Simulation summary

Within mBEEF, the (110) surface of CsIF [I4/mmm] (6.2 Å film) is found to have a calculated E_g of 2.94 eV.

Bi at the Ge position (Bi_{Ge}) in a sheet of AlGeTe3 (sublattice concentration 1/4) was studied in r2SCAN, where its cell parameter a equals 4.114 Å, its unit-cell edge length b equals 7.020 Å, its thickness excluding van der Waals radii equals 8.256 Å, its doped-site bond distance d_avg, averaged over the 6 nearest neighbours equals 3.096 Å and its relative variation of the area per atom equals 2.993 %.

the (111) AuCu3-type Ir3U surface (9.2 Å thick) was studied in PET-MAD-S 1.6 (machine-learned potential), where its specific surface energy equals 1.98 J m-2.

the (10-11) Au2Pd surface [R-3m, no. 166] (13.5 Å thick) was studied in BEEF-vdW (remark: doubtful: it includes the strain energy of another functional's geometry), where its specific surface energy equals 1.12 J m-2.

As at the Sn position (As_{Sn}) in AuCu5Sn6 [R-3, no. 148] (sublattice concentration 1/12) was studied in r2SCAN, where its ΔE_sub equals 0.25 eV.

P at the S position (P_{S}) (site 3 of 3) in Cd3MgS3Se [Pm, no. 6] (sublattice concentration 1/12) was studied in HSE06 (remark: doubtful: it includes the strain energy of another functional's geometry), where its ΔE_sub equals 3.14 eV.

Within HSE06, a neutral As antisite on the Se site (As_{Se}) in AsLiSSe [Pm, no. 6] (48-site supercell) is found to have a calculated widest gap in the density of states around E_F of 0.459 eV and a calculated E_gap (HOMO-LUMO) of 0.000 eV.

Within HSE06, the neutral Ga vacancy (V_{Ga}) in GaZr2 [P6_3/mmc, no. 194] (36-atom cell, Ga-rich growth conditions) (remark: doubtful: it includes the strain energy of another functional's geometry) is found to have a ΔE_f of 3.82 eV.

Within r²SCAN+SOC, Ca2ZrPt3Ge4 [P-4m2] is found to have a density of states within about 0.4 eV of the Fermi energy of 0.411 states/eV per atom.

Within r²SCAN+rVV10, Ti substituting for Mo (site 1 of 3) in Mo3VS3Se5 [P3m1] (1 in 9) is found to have a cell parameter a of 3.278 Å, a length of lattice vector c of 25.34 Å, a doped-site bond distance d_avg, averaged over the 6 nearest neighbours of 2.485 Å and a volume change per atom of 0.510 %.

the (11-20) BiInTe2 surface [R3m, no. 160] (13.1 Å thick) was studied in HSE06, where its ⟨d_NN⟩ equals 3.006 Å, its vertical distance between the film's topmost and bottommost nuclei equals 11.43 Å and its minimum interatomic distance equals 2.889 Å.

Within PBEsol, RuRh2Pt [I-4m2] is found to have a density of states within about 0.4 eV of the Fermi energy of 1.223 states/eV per atom.